{"compound": "Al₂In₅Sb₆Si", "space_group": "P1, #1", "system": "pair in the middle configuration", "method": "r²SCAN", "lattice constant a [Å]": 7.813, "lattice constant b [Å]": 7.787, "lattice constant c [Å]": 16.15, "shortest distance between the two Si atoms [Å]": 6.344}